Simulation summary

- InGaZnO₄ quenched into the amorphous state at 3 K ps⁻¹, In atom (neighbours O at 2.03, 2.11, 2.17 and 2.23 Å; H at 2.02 Å; nearest metal In at 3.14 Å; 2.02 Å from the defect) at an O vacancy holding one H (charge +1; as H on metal; the missing O was bonded to 3 In; nearest metals In at 2.1 Å, In at 2.1 Å, In at 2.2 Å, Zn at 2.9 Å and Ga at 3.4 Å): LAK on r2SCAN geometries (remark: such values missed their lab check, which had only other elements; a learned potential made the glass) nuclear quadrupole interaction constant C_Q(¹¹⁵In) 199 MHz, quadrupole asymmetry parameter η 0.48
- amorphous In-Ga-Zn oxide (In:Ga:Zn = 4:1:1), In atom (bonded to 6 O at 2.07 to 2.35 Å), defect-free, quenched sample 4: r²SCAN (remark: such values missed their lab check, which had only other elements; a learned potential made the glass; the sign means little, as η is near 1) nuclear quadrupole interaction constant C_Q(¹¹⁵In) 239 MHz, quadrupole asymmetry parameter η 0.92
- a-InGaZnO (In:Ga:Zn = 5:1:6), In atom (bonded to 5 O; 3.34 Å from the defect) at an O vacancy holding two H (charge +2; as one H on metal and a hydroxyl; the missing O was bonded to 3 In; nearest metals In at 2.0 Å, In at 2.3 Å, In at 2.6 Å, In at 2.9 Å and In at 3.3 Å): r²SCAN (remark: such values missed their lab check, which had only other elements; a learned potential made the glass) nuclear quadrupole interaction constant C_Q(¹¹⁵In) -121 MHz, quadrupole asymmetry parameter η 0.69
- a-InGaZnO (In:Ga:Zn = 3:2:1), In atom (bonded to 6 O; 3.82 Å from the defect) at interstitial H (charge -1; as H on metal; nearest metals In at 1.9 Å, In at 2.0 Å, Ga at 2.8 Å, Ga at 3.0 Å and In at 3.5 Å): LAK on r2SCAN geometries (remark: such values missed their lab check, which had only other elements; a learned potential made the glass; the structure isn't a minimum in HSE06; usually not the lowest form at this charge) nuclear quadrupole interaction constant C_Q(¹¹⁵In) -167 MHz
- amorphous In-Ga-Zn oxide (In:Ga:Zn = 1:3:2), In atom (bonded to 5 O at 2.04 to 2.61 Å), defect-free, quenched sample 1: LAK on r2SCAN geometries (remark: such values missed their lab check, which had only other elements; a learned potential made the glass) nuclear quadrupole interaction constant C_Q(¹¹⁵In) 261 MHz
- a-InGaZnO (In:Ga:Zn = 2:1:1), In atom (neighbours O at 2.14, 2.14, 2.24, 2.27, 2.32 and 2.56 Å; nearest metal Ga at 3.10 Å; 1.98 Å from the defect) at an O vacancy (charge +2; the missing O was bonded to 1 In and 2 Ga; nearest metals In at 2.0 Å, Ga at 2.6 Å, Ga at 2.7 Å, Zn at 3.1 Å and Zn at 3.3 Å): r²SCAN (remark: such values missed their lab check, which had only other elements; a learned potential made the glass) nuclear quadrupole interaction constant C_Q(¹¹⁵In) 242 MHz, quadrupole asymmetry parameter η 0.69
- non-crystalline In-Ga oxide of metal composition In:Ga = 3:1, In atom (bonded to 5 O at 2.07 to 2.24 Å), defect-free, melt-quenched sample 2: LAK on r2SCAN geometries (remark: such values missed their lab check, which had only other elements; a learned potential made the glass) nuclear quadrupole interaction constant C_Q(¹¹⁵In) 204 MHz
- a-InGaZnO (In:Ga:Zn = 4:2:3), In atom (bonded to 5 O; to 6 O without the defect; 2.18 Å from the defect) at an O vacancy holding one H (charge -1; as H on metal; the missing O was bonded to 3 In and 1 Zn; nearest metals In at 1.9 Å, In at 2.2 Å, In at 2.2 Å, In at 2.4 Å and Zn at 2.9 Å): r²SCAN (remark: such values missed their lab check, which had only other elements; a learned potential made the glass; it may ionize in a larger cell; metals trap two of the electrons, and in HSE06 such forms are almost never as stable as charge +1) nuclear quadrupole interaction constant C_Q(¹¹⁵In) 193 MHz, quadrupole asymmetry parameter η 0.60
- a-InGaZnO (In:Ga:Zn = 3:1:2), In atom (with a share of the trapped electrons; neighbours O at 2.00, 2.25 and 2.39 Å; nearest metal In at 2.85 Å; 1.54 Å from the defect) at an O vacancy (charge 0; the missing O was bonded to 2 In, 1 Ga and 1 Zn; nearest metals In at 1.5 Å, In at 1.7 Å, Ga at 2.3 Å, Zn at 2.9 Å and Ga at 3.4 Å): HSE06 on r2SCAN geometries (remark: such values missed their lab check, which had only other elements; a learned potential made the glass; includes a lasting rearrangement of the glass) nuclear quadrupole interaction constant C_Q(¹¹⁵In) -593 MHz, quadrupole asymmetry parameter η 0.51
- a-InGaZnO (In:Ga:Zn = 3:1:1), In atom (bonded to 5 O; 3.98 Å from the defect) at an O vacancy holding one H (charge -1; as H on metal; the missing O was bonded to 2 In and 1 Zn; nearest metals Ga at 1.1 Å, Zn at 1.8 Å, Zn at 2.0 Å, In at 3.3 Å and Zn at 3.4 Å): HSE06 on r2SCAN geometries (remark: such values missed their lab check, which had only other elements; a learned potential made the glass; it may ionize in a larger cell; metals trap two of the electrons, and in HSE06 such forms are almost never as stable as charge +1; the sign means little, as η is near 1) nuclear quadrupole interaction constant C_Q(¹¹⁵In) -230 MHz
- a-InGaZnO (In:Ga:Zn = 10:1:1), In atom (bonded to 5 O; to 4 O without the defect; 2.90 Å from the defect) at interstitial H (charge -1; as a hydroxyl; nearest metals In at 2.6 Å, In at 2.6 Å, In at 2.8 Å, In at 2.9 Å and In at 3.0 Å): LAK on r2SCAN geometries (remark: such values missed their lab check, which had only other elements; a learned potential made the glass; it may ionize in a larger cell; metals trap two of the electrons, and in HSE06 such forms are almost never as stable as charge +1; includes a lasting rearrangement of the glass) nuclear quadrupole interaction constant C_Q(¹¹⁵In) 101 MHz
- a-InGaZnO (In:Ga:Zn = 5:1:3), In atom (bonded to 5 O; 3.88 Å from the defect) at interstitial H (charge -1; as a hydroxyl; nearest metals Zn at 2.4 Å, In at 2.6 Å, In at 2.7 Å, In at 2.7 Å and In at 2.8 Å): r²SCAN (remark: such values missed their lab check, which had only other elements; a learned potential made the glass; it may ionize in a larger cell; metals trap two of the electrons, and in HSE06 such forms are almost never as stable as charge +1) nuclear quadrupole interaction constant C_Q(¹¹⁵In) 172 MHz, quadrupole asymmetry parameter η 0.50